Calculated properties

ordered GeTe<sub>0.75</sub>Se<sub>0.25</sub>, nanosheet by PBE => conduction band minimum below the vacuum level 3.42 eV
orthorhombic GePd by WC => density of states N(E) averaged over approximately E<sub>F</sub> ± 0.4 eV 0.274 states/eV per atom
TiRh (R-3m), (11-20) surface, 7.3 Å film by PBE => density of states N(E) averaged over approximately E<sub>F</sub> ± 0.2 eV 1.150 states/eV per atom
Fe2O3 (R-3c), (0001) surface, 4.4 Å film by HSE06 => magnetic moment per atom 1.20 μB per atom
Co2NiAl (I4/mmm), Cu substituting for Ni, 1 in 8 by PBEsol => density of states N(E) averaged over approximately E<sub>F</sub> ± 0.4 eV 1.209 states/eV per atom, spin polarisation of the electronic states near the Fermi level -54.96 %, maximum spin magnetic moment on a single atom 1.100 μ_B
Hf<sub>2</sub>MoPb<sub>2</sub>Zr (C2/m), neutral antisite Pb on the Hf sublattice (Pb<sub>Hf</sub>), 36-atom cell, from the pure elements by r2SCAN => E<sub>form</sub> 1.93 eV
Cd<sub>2</sub>GaP<sub>4</sub>Ta (Pmm2), neutral antisite Ta on the Ga sublattice (Ta<sub>Ga</sub>), 32-atom cell by r²SCAN+D3(BJ) (remark: doubtful) => M<sub>tot</sub> per cell 2 μ_B
Pd2Si (Pnma), neutral Si vacancy, 24-atom cell, Pd-rich by PBE (remark: doubtful: it includes the strain energy of another functional's geometry) => E<sub>form</sub> -0.20 eV
HfZrS2Te2 (Pm) by optB88-vdW => density of states N(E) averaged over approximately E<sub>F</sub> ± 0.2 eV 0.153 states/eV per atom
Bi3SbSe2Te4 (Pm) by GLLB-SC => harmonic mean of the directional hole effective masses 0.096 m_e
Ti2CN (R-3m), neutral N-on-C antisite, 28-atom cell, from the pure elements by LDA (remark: doubtful: it includes the strain energy of another functional's geometry) => E<sub>form</sub> -2.51 eV
hexagonal GeO<sub>2</sub> by PBE => computed energy band gap 3.48 eV [experiment: band gap 6.6 eV (hexagonal, quartz type)]
AlN<sub>3</sub>Sc<sub>2</sub> (I4/mmm), neutral Sc vacancy (V<sub>Sc</sub>), 30-atom cell, from the pure elements by PBE => E<sub>form</sub> 8.58 eV
(110)-oriented c-AsB surface, 5.1 Å film by LAK (remark: doubtful: it includes the strain energy of another functional's geometry) => specific surface energy 1.63 J m-2
Cr3Ir (Pm-3n) by PBE (remark: doubtful) => unit-cell parameter a 4.644 Å [experiment: a = 4.668 Å (A15)]
ordered Ta<sub>0.5</sub>Nb<sub>0.5</sub>WS<sub>4</sub> (P1) by PBE+D3(BJ) => formation energy per atom -1.07 eV/atom
(11-20)-oriented GaIn<sub>2</sub>SeTe<sub>2</sub> surface (P3m1), 4.2 Å film by r2SCAN => average nearest-neighbour interatomic distance 2.740 Å, film thickness (nucleus to nucleus) 2.830 Å, smallest interatomic separation 2.489 Å
TiVSi4 (C2), Zr substituting for Ti, 1 in 6 by r2SCAN => ΔE<sub>sub</sub> 0.15 eV
(110)-oriented CsCl-type FeRh surface, 6.3 Å film by PET-OMat-S (machine-learned potential) => specific surface energy 1.94 J m-2
3R-GaSe, nanosheet, 2 layers by PBE0@PBE => ionization energy 6.21 eV [experiment: GaSe (phase not stated): ionisation energy 5.4 eV]
(100)-oriented AgAu<sub>2</sub>CuSn<sub>2</sub> surface (Immm), 8.0 Å film by PBE => density of states N(E) averaged over approximately E<sub>F</sub> ± 0.2 eV 0.350 states/eV per atom
ordered Ta<sub>0.5</sub>Nb<sub>0.5</sub>As<sub>0.25</sub>P<sub>0.75</sub> (Cm) by LDA (remark: doubtful: it includes the strain energy of another functional's geometry) => formation energy per atom -0.96 eV/atom
(010)-oriented ordered Mg<sub>0.5</sub>Cd<sub>0.25</sub>Zn<sub>0.25</sub>O surface (Amm2), 16.0 Å film by PBE => conduction band minimum below the vacuum level 4.62 eV
Ag<sub>2</sub>O<sub>21</sub>Ta<sub>8</sub> (C2/m), neutral O vacancy (V<sub>O</sub>) (site 1 of 8), 31-atom cell by HSE06@PBE => computed largest spacing between adjacent energy levels near the Fermi level 2.104 eV, computed energy gap between occupied and unoccupied states 2.104 eV
Ni3Ti-type HfPd<sub>3</sub> by PBE => unit-cell parameter a 5.660 Å, c-axis lattice parameter 9.289 Å, ρ 12.83 g cm⁻³, average nearest-neighbour interatomic distance 2.816 Å, smallest interatomic separation 2.792 Å [experiment: a = 5.606, c = 9.211 Å (TiNi3 type)]
AgCdSb (F-43m) by PBE (remark: doubtful) => density of states N(E) averaged over approximately E<sub>F</sub> ± 0.4 eV 0.357 states/eV per atom
rock-salt ILi by rSCAN => computed energy band gap 4.96 eV [experiment: band gap 6.1 eV (rock salt, mostly low-temperature values)]
ordered Cs<sub>0.5</sub>K<sub>0.5</sub>F (P4/mmm), neutral K vacancy (V<sub>K</sub>), 32-atom cell by PBEsol => M<sub>tot</sub> per cell 1 μ_B, maximum spin magnetic moment on a single atom 0.077 μ_B
ordered Ga<sub>0.5</sub>Al<sub>0.5</sub>P<sub>0.5</sub>Sb<sub>0.5</sub> (R3m) by PBEsol => unit-cell parameter a 4.103 Å, c-axis lattice parameter 20.21 Å
Al<sub>2</sub>NiRh (P4/mmm) by PBE => density of states N(E) averaged over approximately E<sub>F</sub> ± 0.4 eV 0.416 states/eV per atom
Ag<sub>3</sub>Ga<sub>3</sub>Ta<sub>2</sub> (P-4m2) by PBE => ρ 10.86 g cm⁻³, average nearest-neighbour interatomic distance 2.801 Å, unit-cell parameter a 4.562 Å, c-axis lattice parameter 6.574 Å, average nearest-neighbor distance around Ga (CN = 12) 2.946 Å, average nearest-neighbor distance around Ag (CN = 12) 2.953 Å
PbSSnTe (R3m), Ag incorporated on the Sn sublattice (Ag<sub>Sn</sub>), 1 in 7 by LDA => computed energy gap between occupied and unoccupied states 0.000 eV